Simulation summary

a stack of α-In2Se3-type In2S3 (fourfold side down), α-In2Se3-type In2S3 (fourfold side up) and α-In2Se3-type In2S3 (fourfold side up) (bottom to top) in AbBcA BaCcB CbAaC stacking, sites lettered from the bottom, anions in capitals by rev-vdW-DF2 with spin-orbit coupling (remark: not checked against measurements; rough, as the gap is nearly or fully closed; a negative gap means that bands overlap) -> computed energy gap -0.05 eV
Si on C's site near the interface of SiO2 on 4H-SiC(11-20), 3.7 Å into the 4H-SiC from interface 2, at a site bonded to 4 Si by HSE06 (remark: one site in one model) -> net spin polarization N↑ − N↓ in charge state +1 1 Bohr magnetons, minimum bond length at the Si atom (Si–C bond), charge state +1 1.989 angstrom, partial charge of the silicon atom from intrinsic atomic orbitals, charge state +1 0.65 e, largest Hirshfeld atomic magnetic moment, on Si, in charge state +1 0.18 Bohr magnetons
hydroxylated m-ZrO₂(1̄11) surface (4.5 bridging OH/nm²), reaction [C6H6N]* + Hf(NMe2)4 → NMe2* + [C6H6N]Hf(NMe2)3* (Hf(NMe2)4 = tetrakis(dimethylamido)hafnium) at a full inhibitor layer of aniline (bound by aniline + OH* → C6H6N* + H2O; 2.3 per nm²), 1.33 nm² cell by rev-vdW-DF2//r2SCAN+rVV10 (remark: not checked against measurements; in the adsorbed product the ligand only bridges to the surface) -> ΔE, separated reactants → adsorbed products -0.39 eV
a-InGaO (In:Ga = 1:5), O atom (bonded to 1 In and 2 Ga; 3.76 Å from the defect) at an O vacancy holding two H (charge +2; as one H on metal and a hydroxyl; the missing O was bonded to 3 Ga; nearest metals Ga at 2.0 Å, Ga at 2.2 Å, Ga at 2.6 Å, Ga at 3.2 Å and Ga at 3.4 Å) by LAK on r2SCAN geometries (remark: such values missed their lab check; a learned potential made the glass) -> C_Q(¹⁷O) 6.07 MHz
MoO₂Cl₂ on an a-InGaZnO₄ surface with an OH density of 6.9 nm⁻², coverage 0.86 per nm², intact by RPBE-D3//r2SCAN+rVV10 (remark: not checked against measurements; partly dissociated, with a bond stretched by over 18%; one small patch, and a learned potential made the glass; the surface is metastable, as it has a lower form; at best metastable, as a reacted form is lower in r2SCAN+rVV10; a bond of the surface opens) -> adsorption energy (negative if bound) -1.11 eV
the gas-phase dissociation GaH3(SMe2)⁻ (in loosely held pieces) → GaH2(SMe2) + H⁻ by ωB97M-V//ωB97X-D3(BJ) (remark: not checked against measurements; the ion is at best metastable; a dipole-bound anion wouldn't show in this basis) -> energy change on dissociation at 0 K 2.54 eV
tetragonal (P42/nmc) Hf₀.₅Zr₀.₅O₂ co-doped with 12.5 at.% In and 12.5 at.% Nb (cation basis), stress-free, one quasi-random Hf12Zr12In4Nb4O64 cell by HSE06 (remark: not checked against measurements; the tetragonal cell is distorted, and is tetragonal only on average) -> computed energy gap (counting any defect levels) 5.00 eV
RuCp2 adsorbed on β-Si3N4(0001) with 6.0 OH and 6.0 NH per nm², coverage 0.67 per nm², intact by r2SCAN+rVV10 (remark: not checked against measurements; the surface is metastable, as it has a lower form) -> adsorption energy (negative if bound) -0.64 eV